Computed values

At the r²SCAN+U level, LiGd7Cu15TaO32 in P1 shows a ΔHf of -1.91 eV per atom.

According to rev-vdW-DF2, Y3C4I2 in C2 has a ΔHf of -0.72 eV per atom.

At the r²SCANh level, LiPbCu15Zn7Sn8S32 in P1 shows a ΔHf of -0.60 eV per atom.

At the DFT-r2SCAN level, Ca2Ta2O7 (calcium pyrotantalate) in Fd-3m shows a ΔHf of -3.31 eV per atom.

According to DFT-r2SCAN, Ag2BiNbO6 in R3 has a ΔHf of -1.33 eV per atom.

At the DFT-r2SCAN level, GaAlSiS4 in I-4 shows a ΔHf of -0.74 eV per atom.

At the r²SCANh level, FeVO4 in P-1 shows a ΔHf of -2.22 eV per atom.

According to DFT-r2SCAN, Hf8N9 in Immm has a ΔHf of -1.87 eV per atom.

According to r²SCAN+rVV10, Cu3In5As2Se6 in I-43m has a ΔHf of -0.49 eV per atom.

According to DFT-r2SCAN, TiRu4AlSi2 in P4/mmm has a ΔHf of -0.86 eV per atom.

At the DFT-r2SCAN level, NaY11Zr3TcO24 in P1 shows a ΔHf of -3.56 eV per atom.

According to DFT-r2SCAN, Mn5RhIr4Pd in P4/mmm has a ΔHf of -0.43 eV per atom.

According to DFT-r2SCAN, TlZnB5O10 in P21/c has a ΔHf of -2.20 eV per atom.

According to r²SCAN+rVV10, KYO2 in R-3m has a ΔHf of -3.07 eV per atom.

According to DFT-r2SCAN, Na2CaAl2SiO4(PO4)2 in Ibca has a ΔHf of -2.88 eV per atom.

At the r²SCAN+rVV10 level, Rb13Ag2P5 in Cmcm shows a ΔHf of -0.35 eV per atom.

According to r²SCAN+rVV10, CaSb2O4 in P42/mbc has a ΔHf of -2.00 eV per atom.

According to r²SCAN+rVV10, VPo2 in C2/m has a ΔHf of -0.20 eV per atom.

At the HSEsol level, Mg16Sn8Ge8AsN31 in P1 shows a ΔHf of -0.54 eV per atom.

According to DFT-HSE06, LaLuO3 in Pnma has a ΔHf of -3.60 eV per atom.

At the DFT-r2SCAN level, TiW3 in Cmcm shows a ΔHf of -0.03 eV per atom.

At the r²SCAN+rVV10 level, LiBaGaN2 in P21/c shows a ΔHf of -0.71 eV per atom.

According to DFT-r2SCAN, Mg12Zn7Al2 in P-3 has a ΔHf of -0.05 eV per atom.

According to r²SCAN+D4, Pt5Bi2Sb4 in P-3m1 has a ΔHf of -0.39 eV per atom.

At the DFT-PBEsol level, Zr8B5AsN4 in P63/mmc shows a ΔHf of -1.37 eV per atom.

At the DFT-r2SCAN level, VMn3Co4 in Im-3m shows a ΔHf of -0.21 eV per atom.

According to DFT-r2SCAN, Cs2Gd5Au2As5 in I4/mmm has a ΔHf of -1.20 eV per atom.

At the r²SCAN+rVV10 level, Ca2SnTe3 in Immm shows a ΔHf of -1.35 eV per atom.

According to r²SCAN+rVV10, NaSiB3 in R-3m has a ΔHf of -0.16 eV per atom.

At the r²SCAN+rVV10 level, NaMg2GaTe4 in Pc shows a ΔHf of -0.82 eV per atom.

According to r²SCAN+U, CaFe2WSb(PO4)6 in P1 has a ΔHf of -2.37 eV per atom.

According to DFT-r2SCAN, Ta13InS2 in P4/mmm has a ΔHf of -0.23 eV per atom.